When a single Pt impurity in carbon-doped silicon oxide (SiCOH) with 25% CH2 bridging (charge -1, mean over cells' lowest sites) is calculated with r2SCAN meta-GGA (remark: this method missed its lab check; the glass is a bond-switching model), the distance from Pt to its nearest neighbor is 1.77 Å.
We ran HSE06 on r2SCAN geometries on an O atom (bonded to 2 In, 1 Ga and 1 Zn; 3.98 Å from the defect) at an O vacancy holding one H (charge -1; as H on metal; the missing O was bonded to 1 In, 1 Ga and 2 Zn; nearest metals Ga at 1.7 Å, Zn at 1.9 Å, In at 2.1 Å, Zn at 2.2 Å and Zn at 3.4 Å) in amorphous InGaZnO4 (cooled at 270 K/ps) (remark: such values missed their lab check; a learned potential made the glass; metals trap two of the electrons, and in HSE06 such forms are almost never as stable as charge +1; the sign means little, as η is near 1) and found that its ¹⁷O NMR quadrupolar coupling parameter C_Q is 2.96 MHz.